Computed values

At the r2SCAN+rVV10 level, Sn$_2$PaCs$_3$S$_6$ in #12 shows a mean electron effective mass of 13.00 m_e.